{"formula": "platinum", "sg": "Fm-3m", "case": "Cd substituting for Pt at the (111) coherent twin boundary", "xc": "RPBE on r2SCAN geometries", "remark": "not checked against measurements", "segregation energy at the site closest to the fault plane (negative = bound) [eV]": -0.039, "minimum segregation energy among sites near the fault, negative if attractive [eV]": -0.064}
{"formula": "Ir(111) with a terrace O density of 8.8 per nm²", "case": "etch step *IrO + *O → IrO2(g) (the Ir is an adatom, and takes O from the terrace), 1.02 nm² cell", "xc": "r2SCAN+rVV10", "remark": "not checked against measurements; a structure isn't fully relaxed; the open-shell product is less sure", "desorption energy of the gaseous reaction product [eV]": 3.56}
{"formula": "gas-phase dissociative electron attachment e⁻ + SiMe2(nBu) → SiMe2⁻ + nBu", "xc": "B2GP-PLYP-D3(BJ)//ωB97X-D3(BJ)", "remark": "not checked against measurements", "0 K thermochemical limit for the reaction [eV]": 2.15}
{"formula": "amorphous InGaZnO4 of low density (5.53 g/cm³)", "case": "O atom (bonded to 1 In and 2 Ga at 1.82 to 2.18 Å), defect-free, quenched sample 1", "xc": "LAK on r2SCAN geometries", "remark": "such values missed their lab check; a learned potential made the glass", "¹⁷O quadrupole coupling C_Q (eQV_zz/h) [MHz]": 4.58}
{"formula": "oxygen vacancy (V_O) close to the interface between amorphous Al2O3 and amorphous InGaZnO4", "case": "5.1 Å into the amorphous Al2O3 from interface 2, at a site bonded to 3 Al", "xc": "HSE06", "remark": "one site in one model; one charge is only metastable; this method missed its lab check", "E(+1/0) − E_V, with E_V of amorphous InGaZnO4 [eV]": 3.10, "thermodynamic transition level (+1/0), energy below the conduction band minimum of amorphous InGaZnO4 [eV]": -0.48, "E(+1/0) − E_V, with E_V of amorphous Al2O3 [eV]": 2.79, "thermodynamic transition level (+1/0), energy below the conduction band minimum of amorphous Al2O3 [eV]": 2.65}
{"formula": "cyclo[CH2CH2CH2CH2CHCH] adsorbed on Si/Ti-terminated C54-TiSi2(131) (axes a < b < c)", "xc": "r2SCAN+rVV10//rev-vdW-DF2", "remark": "the same calculation in rev-vdW-DF2 missed its lab check on binding energies", "adsorption Gibbs free energy ΔG_ads(T, p) at T = 200 °C and p = 10 Pa, harmonic approximation [eV]": 0.08, "adsorption Gibbs free energy ΔG_ads(T, p) at T = 300 °C and p = 10 Pa, harmonic approximation [eV]": 0.37, "adsorption Gibbs free energy ΔG_ads(T, p) at T = 400 °C and p = 10 Pa, harmonic approximation [eV]": 0.65}
{"formula": "the reaction C2H2* → 2 CH* on Rh(111) precovered with 11.9 O per nm²", "case": "1.01 nm² cell", "xc": "harmonic transition-state theory on RPBE//rev-vdW-DF2", "remark": "the layer rearranges into a higher form than its reference, and a lower one may exist", "log10 k_f(200 °C) in s⁻¹": -3.6, "log10 k_f(300 °C) in s⁻¹": -0.7, "log10 k_f(400 °C) in s⁻¹": 1.4, "300 °C reverse rate constant per site at unit coverages, log10(k/s⁻¹)": -2.0}
{"formula": "tetragonal P42/nmc phase of Hf0.5Zr0.5O2 with Nb substituting on 12.5% of the cation sublattice, charge-balanced by vacancies on 3.12% of the cation sites", "case": "stress-free, one quasi-random Zr14Hf13Nb4O64 cell", "xc": "HSE06", "remark": "the same calculation in r2SCAN+rVV10 missed its lab check; the tetragonal cell is distorted, and is tetragonal only on average; linear only in small fields", "mean static dielectric constant at fixed strain": 51.5, "lowest principal static dielectric constant at constant strain": 20.5, "intermediate principal static dielectric constant (strain-clamped)": 44.8, "maximum principal value of the clamped static dielectric tensor (constant strain)": 89.1}
{"formula": "beta-silicon nitride", "sg": "P6_3/m", "case": "point defect Zn_Si, in its lowest form at each charge", "xc": "HSE06", "remark": "the supercell may bias an open shell's anisotropy; not checked against measurements", "defect level E(0/-1) − E_v, hydrostatic strain with ΔV/V₀ = -1.5% [eV]": 0.657, "defect level E(0/-1) − E_v, hydrostatic strain with ΔV/V₀ = +1.5% [eV]": 0.665, "(0/-1) charge transition level above the VBM at -2% biaxial strain in the (001) plane [eV]": 0.657, "(0/-1) charge transition level above the VBM at +2% biaxial strain in the (001) plane [eV]": 0.659, "(0/-1) charge transition level above the VBM at -1% strain under uniaxial stress along [100], most favorable defect orientation [eV]": 0.667, "(0/-1) charge transition level above the VBM at +1% strain under uniaxial stress along [100], most favorable defect orientation [eV]": 0.692}
{"formula": "vacancy-compensated Sc-doped Pca2₁ ZrO2, Sc on 6.25% of cation sites and vacancies on 1.56% of O sites", "case": "stress-free, one quasi-random Zr30Sc2O63 cell, uniform polarization reversal through the tetragonal structure", "xc": "r2SCAN+rVV10", "remark": "not checked against measurements", "barrier height for polarization switching [meV per formula unit]": 29.8, "energy of the polarization-reversed state with respect to the starting state, for a fixed dopant arrangement [meV per formula unit]": 4.4, "P_s = ΔP/2 along the c axis [μC/cm2]": 49.6}
{"formula": "SiO2 on Si(001)", "case": "Si atom (bonded to 4 O at 1.61 to 1.64 Å; 2.0 Å into the amorphous SiO2 from the interface) in a stack", "xc": "PBEsol ΔSCF on HSE06 geometries", "remark": "atoms' shifts narrowly missed their lab check; one small model of the interface; the frozen core made Si's shifts 12% too large in test molecules; includes this model's interface dipole", "E_B − ⟨E_B⟩ for Si 2p (average taken inside the Si layer) [eV]": 3.92, "initial-state Si 2p core-level shift with respect to the average line position in the Si interior [eV]": 1.91, "ΔBE(Si 2p) from final-state screening (vs. silicon interior average) [eV]": 2.01}
{"formula": "2-atom Ru cluster on Ru(0001), with a quarter layer of O in hcp hollows (2×2)", "case": "lowest form found, including any reaction with the surface", "xc": "RPBE", "remark": "the same calculation in r2SCAN+rVV10 missed its lab check; it reacts with the surface, and a lower structure may well be missing", "energy per atom to break the cluster up completely into isolated adatoms on the surface [eV]": 1.16, "ΔE per atom relative to bulk metal [eV]": 1.25, "average binding energy per atom of the supported cluster, free-atom reference (positive = bound) [eV]": 4.73}
{"formula": "molybdenite (molybdenum disulfide)", "sg": "P6_3/mmc", "case": "point defect C_Mo", "xc": "G₀W₀@r2SCAN + r2SCAN+rVV10 relaxation energies", "remark": "a charge may not be stable; not converged with the cell's size; not checked against measurements", "(-/2-) double acceptor level above the valence band [eV]": 1.21}
{"formula": "the gas-phase dissociative electron attachment e⁻ + Rh(OMe) → Rh + OCH3⁻", "xc": "r2SCAN-D4//ωB97X-D3(BJ)", "remark": "not checked against measurements; a ground state's spin is unsure; an atom's spin-orbit lowering may be too small", "0 K thermochemical limit for the reaction [eV]": 1.13}
{"formula": "initially clean Si(100)-p(2×2) (asymmetric dimers) with 16.9 F/nm² added", "case": "recoil ejection of SiF3 from the surface, kick along the outward normal to the group SiF3 as a whole, which has 1 Si-Si bond to the surface and whose Si lies 0.67 Å below the highest atom, 1.18 nm² cell at 0 K", "xc": "PBEsol on r2SCAN geometries", "remark": "the same calculation in r2SCAN missed its lab check on differences between elements' cohesive energies", "rigid separation energy of neutral SiF3 from the surface (no atoms relaxed) [eV]": 2.88}
{"formula": "the gas-phase reaction Hf(NMe2) → Hf + NMe2", "xc": "a collision-limit estimate on r2SCAN-D4//PBE0-D3(BJ)", "remark": "not checked against measurements; spin-orbit coupling is treated only roughly", "log10 of an upper bound on the high-pressure rate constant in s⁻¹ at 200 °C": -20.2, "log10 of an upper bound on the high-pressure rate constant in s⁻¹ at 300 °C": -13.8, "log10 of an upper bound on the high-pressure rate constant in s⁻¹ at 400 °C": -9.3}